Computed values

charge-compensated Zn-doped tetragonal ZrO₂ (P42/nmc) with Zn on 3.12% of cation sites and vacancies on 1.56% of O sites, film constrained in plane to the (001) net of the polar phase, biaxially strained by 0%, own lowest-energy orientation, alloy modeled by one Zr₃₁ZnO₆₃ SQS
functional: HSE06 on r2SCAN+rVV10 geometries
remark: not checked against measurements
calculated band gap (counting any defect levels): 5.5 eV

silicon-rich amorphous SiN:H network in which H makes up 13% of the atoms (Si₅₂N₅₆H₁₆ cell), reaction Si-H + H2 → Si-H + H2 of one molecule with one Si-H bond, at one 1.49 Å bond picked as typical, with the attacked Si bonded to 1 H, 1 N and 2 Si, and the leaving H to 1 Si, before the molecule comes
functional: r2SCAN+rVV10
remark: the glass is a bond-switching model
Bader charge on Si at the site of attack: 1.41 e
atoms-in-molecules (AIM) net charge of the leaving hydrogen: -0.66 e